DFT results

| Crystal | Case | Method | Remark | Closest approach of the molecule's Hf to any surface O atom [Å] | Hf height of the precursor above the pristine layer's top heavy atom [Å] | net Bader charge of the adsorbed molecule [e] |
|---|---|---|---|---|---|---|
| a-SiO<sub>2</sub> (4.1 OH/nm²) | HfCl4 adsorbed on a full inhibitor layer of dichlorodimethylsilane (bound by SiMe2Cl2 + H* → SiC2H6Cl* + HCl; 2.8 per nm²), less one molecule per cell,, 1.45 nm² surface unit cell | r2SCAN+rVV10 | one patch of a glass that a learned potential made; the slab has a lower form | 2.30 | -1.1 | -0.03 |